First-principles data

unsupported 6-cation-layer (100) slab cleaved from ferroelectric o-Hf₀.₅Zr₀.₅O₂ (Pca21), P along c, Hf/Zr alternating planes, 1×2, bare, 2×Sc_Hf and 1×V_O per 51 Å² cell, dopants in the top cation layer at the undoped film's lower-vacuum-level face by r²SCAN+rVV10 (remark: not checked against measurements; the k-mesh can miss a band edge) => ionisation energy (face with the higher vacuum level before doping) 7.58 eV, ionisation energy (face with the lower vacuum level before doping) 6.97 eV, electron affinity (face with the higher vacuum level before doping) 3.58 eV, electron affinity (face with the lower vacuum level before doping) 2.96 eV, calculated band gap (counting any surface states) 4.01 eV
AlN (aluminium nitride), Ca_Al–v_Al pair, overall spin moment 2 μB when the defect charge is +2, 1 μB when it is +1 by HISS (remark: the same atoms are lower as another defect; such barriers missed their lab check, and real ones can be far lower) => classical capture barrier from the configuration-coordinate curves (hole capture at charge +1) 0.03 eV, Marcus capture barrier (hole capture at charge +1) 0.03 eV
reaction Mo((CH3)3CN)2(N(CH3)2)2(g) + 2 SiH3Cl(g) → MoSi2(s) + 2 (CH3)3CNH2(g) + 2 CH3NCH2(g) + H2(g) + 2 HCl(g) by r²SCAN+rVV10//rev-vdW-DF2 (remark: this method missed its lab check, putting depositions too far uphill) => electronic reaction energy 0.58 eV, reaction free energy with each gas at 1 bar (200 °C) -1.98 eV, reaction free energy with each gas at 1 bar (300 °C) -2.50 eV, reaction free energy with each gas at 1 bar (400 °C) -3.02 eV
second intermediate in the aqueous cleavage of the Si-O bond of SiF3-OH by water (helped by H3PO4), 3 further explicit waters, etchant at 1 mol/L, associative path; at this point: adduct by B3LYP-D4/C-PCM => Si-O distance (bond to the leaving group) 1.677 Å
hydroxylated wurtzite ZnO(10-10) with 3.0 terminal OH, 3.0 bridging OH and 3.0 H₂O per nm², reaction O-H* + AlMe3 → O-AlMe2* + CH4 (first ligand exchange), 1.34 nm² supercell by r²SCAN+rVV10 => zero-point correction to the activation barrier (from the adsorbed state) -0.10 eV, zero-point correction to the transition-state energy (relative to the separated reactants) -0.03 eV, zero-point correction to the adsorption energy before reaction 0.07 eV, zero-point correction to the reaction energy (from the separated reactants to the separated products) 0.03 eV
ferroelectric orthorhombic hafnium dioxide, C_O–Hᵢ pair, charge +1, at a 3-fold site of O, C1 symmetry, local vibrational mode: the highest of 4, mainly a stretch of C-H by HSE06 at r²SCAN's lattice => harmonic wavenumber 3084 cm-1
the reaction N2H4* → 2 NH2* on Ir(211) precovered with 1.6 acac per nm², 1.82 nm² cell, acac: acetylacetonate by harmonic transition-state theory on r²SCAN+rVV10//rev-vdW-DF2 (remark: the same calculation in rev-vdW-DF2 missed its lab check on clean surfaces' barriers; the layer has a lower arrangement that the search missed; the layer rearranges into a higher form than its reference, and a lower one may exist; the search may have missed a lower arrangement of the layer; any barrier to entering the layer is left out) => log10 of the reaction probability per collision from the gas (300 °C, if the layer doesn't block it) 0.0
amorphous In-Zn oxide (In:Zn = 1:2), H atom (neighbours Zn at 1.75 Å (which has 5 O), Zn at 1.77 Å (4 O); nearest O at 2.44 and 2.54 Å) at an O vacancy with one H 2.0 Å away (charge 0; as H on metal; the missing O was bonded to 2 In and 2 Zn; the metals nearest to the vacant site are Zn at 1.9 Å, In at 2.0 Å, In at 2.2 Å, Zn at 3.0 Å and Zn at 3.3 Å) by r2SCAN (remark: not checked against measurements; a learned potential made the glass; it may ionize in a larger cell; this form is never the stable one in HSE06) => isotropic ¹H hyperfine coupling 138 MHz, principal ¹H hyperfine value (smallest in size) 136 MHz, principal ¹H hyperfine value (middle in size) 137 MHz, principal ¹H hyperfine value (largest in size) 141 MHz
α-aluminium oxide, Ga_Al–Ga_Al pair, charge -1, spin 1/2, about C1 symmetry, nucleus: O with 2 Al at 1.80 to 1.89 Å and 1 Ga at 1.86 Å, 2.29 Å from the atom with the most spin by HSE06 (remark: this charge is never the stable one) => isotropic ¹⁷O hyperfine coupling a -72.0 MHz, axial ¹⁷O hyperfine coupling b (A∥ = a + 2b) -6.14 MHz, quadrupole coupling eQVzz/h of ¹⁷O -3.25 MHz, field-gradient asymmetry η 0.89, net spin on the atom (in its Voronoi cell) 0.046 electrons, net s spin on the atom (in its PAW sphere) 0.008 electrons
amorphous gallium zinc oxide with an atomic Ga:Zn ratio of 1:5, Ga atom (neighbours O at 1.81, 1.82 and 1.85 Å; H at 1.64 Å; nearest metal Zn at 2.90 Å; 1.64 Å from the defect) at an O vacancy holding two H (charge 0; as two H on metals; the missing O was bonded to 1 Ga and 3 Zn; nearest metals Ga at 1.6 Å, Zn at 2.1 Å, Zn at 2.2 Å, Zn at 3.0 Å and Zn at 3.5 Å) by LAK on r²SCAN geometries (remark: such values missed their lab check; a learned potential made the glass; includes a lasting rearrangement of the glass) => quadrupole coupling C_Q of ⁷¹Ga -9.0 MHz, field-gradient asymmetry η 0.76
short-circuited TiN(111)/Hf₀.₅Zr₀.₅O₂(001)/TiN(111) capacitor with a polar Pca2_1 film and Ti-terminated electrodes, 8 cation planes thick, ordered alloy, rock-salt TiN strained to fit the film, abrupt single-domain model, polarization counted from cubic fluorite, with Ti in place of all the outermost cations at its top interface, at the bottom electrode by RPBE on r²SCAN+rVV10 geometries (remark: the same calculation in r2SCAN+rVV10 missed its lab check; sensitive to spin; electrons in the film probably pin an interface's barrier; includes any change in the interface's bonding) => change in the electron barrier on polarization switching (pointing away from the electrode minus toward it) 0.43 eV
cubic Ge (germanium) (space group #227), brittle cleavage along a (111) sheet of Sn solutes occupying Ge lattice sites, Γ_Sn = 1.79 nm⁻² (1 per 4 primitive 2D cells), cell charge q = 0, cleaved between atomic planes spaced by 2.46 Å by HSE06 on r²SCAN geometries (remark: not checked against measurements; less certain, as the guest may lift the face's reconstruction) => change in the relaxed work of separation per Sn atom (its segregation energy from the crystal to the new surface, negative if it embrittles) -0.38 eV, relative change in the relaxed work of separation (from the pure crystal's) -4.6 %, relaxed work of separation (both faces together) 2.27 J/m²
polar orthorhombic Pca21 phase of HfO₂ in which yttrium replaces 12.5% of the cations, filling consecutive cation planes normal to c one at a time, and 3.12% of the oxygen atoms are removed for charge balance, zero stress, Hf₂₈Y₄O₆₂ supercell, homogeneous polarization switching via the tetragonal phase by r2SCAN (remark: the same calculation in r2SCAN+rVV10 missed its lab check; a more distorted form of the stress-free polar phase is lower; real films switch at far lower fields) => intrinsic coercive field from the path's steepest slope (forward) 10.6 MV/cm, intrinsic coercive field from the path's steepest slope (backward) 7.6 MV/cm
In interstitial at the a-SiO₂/a-InGaZnO₄ interface, structural model 2, 3.7 Å from interface 2 in a-SiO₂, bonded to 4 O for q = +3 and to 1 O for q = +1 by HISS (remark: one site in one model; a metastable level in HSE06; includes a wider rearrangement of the stack; not converged with the cell's size; the same calculation in HSE06 missed its lab check) => transition level above valence band of amorphous InGaZnO4 (+2/+1) 2.74 eV
α-cristobalite SiO₂(101) surface with 4.9 single silanol groups per nm², C atom (bonded to 2 H, O and C; one of 3 alike) of intact adsorbed Al(OEt)3, surface coverage 0.61 nm⁻² by r²SCAN+rVV10 => bond length C-H 1.10 Å, bond length C-O 1.40 Å, bond length C-C 1.52 Å, height above the adsorbate-free surface's top heavy atom 3.5 Å
hexagonal La₂O₃(0001) hydroxylated to 10.0 OH groups per nm², band of the O-H stretch of weakly hydrogen-bonded OH bonded to three La (the higher in wavenumber of 2 such; one mode per cell) at the reacting site before the step O-HfCl3* + H2O → O-HfCl2(OH)* + HCl (earlier: HfCl4 binds at O-H and loses Cl as HCl), 1.2 nm² surface cell by r²SCAN+rVV10 (remark: such values missed their lab check in r2SCAN+rVV10; one of several forms of this termination; rough for a hydrogen-bonded group) => anharmonic wavenumber (Morse estimate) 3544 cm-1
WO₂Cl₂/WSi₂(112) adsorption system (tetragonal phase, Si-terminated, 14.5 Si/nm² preadsorbed), supercell area of 1.24 nm² by optB88-vdW//rev-vdW-DF2 (remark: the same calculation in rev-vdW-DF2 missed its lab check on clean surfaces; the surface itself rearranges; it may split as it lands; the search may have missed a lower arrangement of the layer) => change in adsorption energy from the clean surface (positive if weaker) 0.39 eV
Si at the Σ3 (110) twist grain boundary in bcc W, one solute atom per 0.85 nm² by r2SCAN (remark: this method missed its lab check) => segregation energy from a substitutional site in bulk W (negative if bound) (most stable site) -0.35 eV
Ce-alloyed polar Pca2₁ ZrO₂ with Ce on 12.5% of cation sites, (111) thin film, in-plane biaxial strain 0%, one Zr₂₈Ce₄O₆₄ quasirandom supercell, homogeneous ferroelectric switching with the path passing through the tetragonal polymorph by r2SCAN (remark: the same calculation in r2SCAN+rVV10 missed its lab check; real films switch at far lower fields) => intrinsic coercive field from the path's steepest slope (forward) 7.2 MV/cm, intrinsic coercive field from the path's steepest slope (backward) 6.5 MV/cm
an extra Ir atom in amorphous Sc2O3, charge +1, mean over cells' lowest sites by r2SCAN (remark: this method missed its lab check; a learned potential made the glass) => distance from Ir to its nearest atom 2.00 Å
slab model of the antipolar orthorhombic Pbca Hf₀.₅Zr₀.₅O₂ (100) surface (free-standing, 6 cation layers), indexing cell 10.0 × 5.2 × 5.1 Å, alternate-plane Hf/Zr order, substitution per face: 1 × (2 Cl for one O) per 27 Å² by r²SCAN+rVV10 (remark: not checked against measurements) => spacing between cation layers 1 and 2 (counted from the surface, mean of both faces) 2.329 Å, spacing between cation layers 2 and 3 (counted from the surface, mean of both faces) 2.700 Å, spacing between cation layers 3 and 4 (counted from the surface, mean of both faces) 2.314 Å
diamond (carbon), Cr_C, charge state 0, S = 1, approximately Td symmetry by PBEsol on HSE06 geometries => net spin on all the C atoms 0.20 electrons, net spin on all the Cr atoms 1.80 electrons
CH₃CHOH on Ru(0001) precovered with C7H11 (2,4-dimethylpentadienyl) at 1.3 per nm², 1.59 nm² cell, dmpd: 2,4-dimethylpentadienyl by r²SCAN+rVV10//rev-vdW-DF2 (remark: the same calculation in rev-vdW-DF2 missed its lab check on clean surfaces) => formation energy (against CH4(g), H2O(g) and H2(g)) 1.37 eV
elementary step HCOOH* → COOH* + H* on Cl-covered Mo(321) with 7.2 preadsorbed Cl atoms per nm², supercell area of 1.11 nm² by harmonic transition-state theory on RPBE//rev-vdW-DF2 (remark: the barrier may be too high, as the path starts above the reactants' lowest state; any barrier to entering the layer is left out) => log10 of the reaction probability per collision from the gas (300 °C, if the layer doesn't block it) -10.8
GaP (gallium monophosphide), N_P–Si_Ga pair, Cs-symmetric defect, net charge -1 by PBEsol at r²SCAN's lattice => bond length N-Si (at the defect, 64-site cell, one k-point) 1.742 Å
an O vacancy with added Cl near the interface of amorphous Al2O3 on amorphous SiO2, 1.2 Å into the amorphous Al2O3 from interface 1 by HISS (remark: one site in one model; a nearby site is lower; a lower state of another sort isn't counted; includes a wider rearrangement of the stack; a lower structure may be missing; not checked against measurements) => binding energy (positive if bound) relative to a free Cl atom (Fermi level at the VBM of amorphous Al2O3) -0.09 eV, binding energy (positive if bound) relative to a free Cl atom (Fermi level at mid-gap of amorphous Al2O3) 3.16 eV
decomposition of surface-bound SiBrI₃ to surface-bound SiBrI₂ and I on Si-terminated ZrSi₂(021) (c < a < b) by harmonic transition-state theory on r²SCAN+rVV10//rev-vdW-DF2 (remark: the same calculation in rev-vdW-DF2 missed its lab check on barriers; an adsorbed state has a lower form, perhaps behind a barrier; no saddle, as the path falls straight to the products) => log10 of the forward rate constant in s⁻¹ (200 °C) 13.0, log10 of the forward rate constant in s⁻¹ (300 °C) 12.9, log10 of the forward rate constant in s⁻¹ (400 °C) 12.7
hexagonal TaN (tantalum(III) nitride) (space group #187), rhodium diffusion by exchange with a vacancy, replacing tantalum, with a tantalum-site vacancy as its partner by r2SCAN (remark: not checked against measurements; activation energies built on it missed their lab check) => migration barrier (within the (001) plane) 3.35 eV, upper bound on the migration barrier (in all three dimensions) 4.26 eV, top of the highest hop in which the guest moves (above the lowest guest-vacancy pair) 2.96 eV
gaseous BMe3(OH2), name: aquatrimethylboron by binary-encounter-Bethe (BEB) theory on G0W0 levels//ωB97X-D3(BJ) (remark: not checked against measurements) => total electron-impact ionization cross section at 12 eV 0.353 Å², total electron-impact ionization cross section at 15 eV 1.82 Å², total electron-impact ionization cross section at 20 eV 5.23 Å², total electron-impact ionization cross section at 30 eV 10.1 Å², total electron-impact ionization cross section at 50 eV 14.0 Å², total electron-impact ionization cross section at 70 eV 14.8 Å²
Cl adatom on Al/Ir-terminated IrAl(110) at an initial I coverage of 3.9 nm⁻², supercell area of 1.02 nm² by r²SCAN+rVV10//rev-vdW-DF2 (remark: the same calculation in rev-vdW-DF2 missed its lab check on clean surfaces) => adsorption energy (negative if bound) -2.97 eV, change in adsorption energy from the clean surface (positive if weaker) 0.41 eV
gas-phase dissociative electron attachment e⁻ + IrCp(vtms)(CO) → IrCp(vtms)⁻ (rearranged) + CO, vtms: vinyltrimethylsilane by PBE0-D3(BJ)//ωB97X-D3(BJ) (remark: not checked against measurements) => thermochemical threshold energy at 0 K 1.55 eV
Si₄₀O₄₀N₁₈C₁₀H₁₄ model of amorphous SiOCN with 11 at.% hydrogen, reaction Si-C + HCl → Si-Cl + H-C of one molecule with one Si-C bond, scission of one typical 2.02 Å bond, first shell of attacked Si: 2 O + 2 C, of departing C: 4 Si, Si–C–Si angles involving this bond 100°, 110° and 122° by PBE0-D3(BJ) on r²SCAN+rVV10 geometries (remark: not checked against measurements; the glass is a bond-switching model) => energy of the molecule beside the bond before it reacts (relative to the free gas and the empty glass) -0.45 eV